Calculated properties

| compound | system | theory | remark | initial-state contribution to the In 1s binding energy shift from the average over In atoms in the defect-free film [eV] | initial-state chemical shift of the In 1s XPS binding energy from the same atom's defect-free value [eV] |
|---|---|---|---|---|---|
| amorphous InGaZnO4 cooled from the melt at 270 K/ps | In atom (neighbours O at 2.06, 2.12, 2.15, 2.29, 2.31 and 2.45 Å; nearest metal Zn at 2.93 Å; 3.43 Å from the defect) at interstitial H (charge +1; as a hydroxyl; nearest metals Zn at 2.5 Å, Ga at 2.6 Å, In at 2.6 Å, Zn at 2.9 Å and In at 3.1 Å) | r²SCAN | not checked against measurements; a learned potential made the glass; without the cell's charged background, about 0.2 eV higher per unit of positive charge; with the core hole its sign may differ | -0.04 | 0.25 |
| In-Ga-Zn oxide (amorphous, 4:1:1 metal atomic ratio) | In atom (with a share of the trapped electrons; neighbours O at 2.04, 2.14, 2.17 and 2.21 Å; nearest metal In at 3.14 Å; 1.96 Å from the defect) at an O vacancy (charge 0; the missing O was bonded to 4 In; nearest metals In at 1.6 Å, In at 2.0 Å, In at 2.2 Å, In at 2.6 Å and Ga at 3.7 Å) | r²SCAN | not checked against measurements; a learned potential made the glass; it may ionize in a larger cell; with the core hole its sign may differ | 0.30 | 0.59 |
| amorphous In-Zn oxide (In:Zn = 2:1) | In atom (bonded to 6 O; 3.06 Å from the defect) at interstitial H (charge -1; as H on metal; nearest metals In at 1.9 Å, In at 1.9 Å, In at 3.0 Å, In at 3.1 Å and In at 3.4 Å) | r²SCAN | not checked against measurements; a learned potential made the glass; the structure isn't a minimum in HSE06; usually not the lowest form at this charge; without the cell's charged background, about 0.2 eV higher per unit of positive charge; with the core hole its sign may differ | 0.07 | 0.02 |
| amorphous In-Ga-Zn oxide (In:Ga:Zn = 4:2:3) | In atom (bonded to 6 O; 3.70 Å from the defect) at an O vacancy holding one H (charge -1; as H on metal; the missing O was bonded to 2 In and 1 Ga; nearest metals Ga at 1.7 Å, In at 2.1 Å, Zn at 2.7 Å, In at 3.4 Å and Zn at 3.5 Å) | r²SCAN | not checked against measurements; a learned potential made the glass; it may ionize in a larger cell; metals trap two of the electrons, and in HSE06 such forms are almost never as stable as charge +1; includes a lasting rearrangement of the glass; without the cell's charged background, about 0.2 eV higher per unit of positive charge; with the core hole its sign may differ | 0.05 | -0.01 |
| In-Ga-Zn oxide (amorphous, 1:1:2 metal atomic ratio) | In atom (bonded to 5 O and 1 H; to 6 O without the defect; 2.02 Å from the defect) at an O vacancy holding one H (charge -1; as H on metal; the missing O was bonded to 2 In and 2 Zn; nearest metals In at 1.7 Å, Zn at 1.9 Å, Zn at 2.0 Å, Zn at 2.6 Å and Zn at 3.3 Å) | r²SCAN | not checked against measurements; a learned potential made the glass; it may ionize in a larger cell; metals trap two of the electrons, and in HSE06 such forms are almost never as stable as charge +1; includes a lasting rearrangement of the glass; without the cell's charged background, about 0.2 eV higher per unit of positive charge; with the core hole its sign may differ | 0.52 | 0.12 |
| indium gallium oxide (amorphous, 1 In per 1 Ga) | In atom (bonded to 7 O; to 6 O without the defect; 3.77 Å from the defect) at an O vacancy holding one H (charge +1; as H on metal; the missing O was bonded to 3 In and 1 Ga; nearest metals Ga at 1.9 Å, In at 2.2 Å, In at 2.5 Å, In at 2.8 Å and In at 3.2 Å) | r²SCAN | not checked against measurements; a learned potential made the glass; without the cell's charged background, about 0.2 eV higher per unit of positive charge; with the core hole its sign may differ | 0.59 | 0.15 |
| amorphous In-Ga-Zn oxide (In:Ga:Zn = 10:1:1) | In atom (bonded to 5 O and 1 H; to 6 O without the defect; 1.93 Å from the defect) at an O vacancy holding two H (charge 0; as two H on metals; the missing O was bonded to 2 In, 1 Ga and 1 Zn; nearest metals Ga at 2.2 Å, Zn at 2.2 Å, In at 2.2 Å, In at 2.3 Å and In at 3.6 Å) | r²SCAN | not checked against measurements; a learned potential made the glass; with the core hole its sign may differ | 0.47 | 0.30 |
| amorphous In2O3 | In atom (bonded to 6 O; 3.22 Å from the defect) at interstitial H (charge +1; as a hydroxyl; nearest metals In at 2.7 Å, In at 2.8 Å, In at 3.1 Å, In at 3.2 Å and In at 3.2 Å) | r²SCAN | not checked against measurements; a learned potential made the glass; includes a lasting rearrangement of the glass; without the cell's charged background, about 0.2 eV higher per unit of positive charge; with the core hole its sign may differ | -0.21 | 0.07 |
| amorphous In-Ga-Zn oxide (In:Ga:Zn = 3:1:2) | In atom (bonded to 6 O; 3.40 Å from the defect) at an O vacancy (charge 0; the missing O was bonded to 2 In and 1 Ga; nearest metals In at 1.5 Å, In at 1.6 Å, Ga at 2.9 Å, Ga at 3.1 Å and In at 3.4 Å) | r²SCAN | not checked against measurements; a learned potential made the glass; it may ionize in a larger cell; includes a lasting rearrangement of the glass; with the core hole its sign may differ | -0.10 | -0.28 |
| indium zinc oxide (amorphous, 1 In per 3 Zn) | In atom (bonded to 5 O; to 6 O without the defect; 2.66 Å from the defect) at an O vacancy (charge 0; the missing O was bonded to 3 In and 1 Zn; nearest metals In at 2.0 Å, In at 2.0 Å, In at 2.7 Å, Zn at 2.7 Å and Zn at 2.9 Å) | r²SCAN | not checked against measurements; a learned potential made the glass; it may ionize in a larger cell; with the core hole its sign may differ | 0.16 | 0.10 |
| indium gallium oxide (amorphous, 3 In per 1 Ga) | In atom (bonded to 5 O; 3.14 Å from the defect) at interstitial H (charge -1; as a hydroxyl; nearest metals In at 2.5 Å, In at 2.5 Å, In at 2.8 Å, In at 3.0 Å and In at 3.1 Å) | r²SCAN | not checked against measurements; a learned potential made the glass; it may ionize in a larger cell; metals trap two of the electrons, and in HSE06 such forms are almost never as stable as charge +1; includes a lasting rearrangement of the glass; without the cell's charged background, about 0.2 eV higher per unit of positive charge; with the core hole its sign may differ | 0.02 | 0.24 |
| In-Ga-Zn oxide (amorphous, 2:3:1 metal atomic ratio) | In atom (neighbours O at 2.07, 2.09, 2.18 and 2.27 Å; H at 1.79 Å; nearest metal Ga at 3.04 Å; 1.79 Å from the defect) at interstitial H (charge -1; as H on metal; nearest metals In at 1.8 Å, In at 2.1 Å, Ga at 2.9 Å, In at 3.0 Å and Ga at 3.4 Å) | r²SCAN | not checked against measurements; a learned potential made the glass; usually not the lowest form at this charge; without the cell's charged background, about 0.2 eV higher per unit of positive charge; with the core hole its sign may differ | -0.24 | -0.24 |
| In-Ga-Zn oxide (amorphous, 2:1:2 metal atomic ratio) | In atom (bonded to 5 O; 3.06 Å from the defect) at an O vacancy (charge +2; the missing O was bonded to 2 In and 1 Zn; nearest metals In at 2.3 Å, In at 2.4 Å, Zn at 2.8 Å, In at 2.8 Å and In at 3.1 Å) | r²SCAN | not checked against measurements; a learned potential made the glass; without the cell's charged background, about 0.2 eV higher per unit of positive charge; with the core hole its sign may differ | 0.36 | -0.03 |
| amorphous In-Ga-Zn oxide (In:Ga:Zn = 5:1:6) | In atom (bonded to 5 O; 3.86 Å from the defect) at an O vacancy (charge 0; the missing O was bonded to 1 In and 3 Zn; nearest metals In at 1.5 Å, Zn at 1.8 Å, Zn at 1.9 Å, Zn at 2.6 Å and Zn at 3.0 Å) | r²SCAN | not checked against measurements; a learned potential made the glass; with the core hole its sign may differ | 0.08 | 0.05 |
| In-Ga-Zn oxide (amorphous, 5:1:3 metal atomic ratio) | In atom (neighbours O at 2.06, 2.15, 2.18 and 2.26 Å; H at 1.94 Å; nearest metal Ga at 2.95 Å; 1.94 Å from the defect) at an O vacancy holding two H (charge 0; as two H on metals; the missing O was bonded to 2 In and 1 Zn; nearest metals In at 2.1 Å, In at 2.1 Å, Zn at 2.2 Å, In at 3.2 Å and Zn at 3.2 Å) | r²SCAN | not checked against measurements; a learned potential made the glass; with the core hole its sign may differ | 0.80 | 0.30 |
| In-Ga-Zn oxide (amorphous, 3:1:1 metal atomic ratio) | In atom (bonded to 5 O; 3.92 Å from the defect) at interstitial H (charge -1; as H on metal; nearest metals In at 1.9 Å, In at 2.1 Å, In at 2.9 Å, In at 3.2 Å and In at 3.7 Å) | r²SCAN | not checked against measurements; a learned potential made the glass; usually not the lowest form at this charge; includes a lasting rearrangement of the glass; without the cell's charged background, about 0.2 eV higher per unit of positive charge; with the core hole its sign may differ | 0.06 | -0.20 |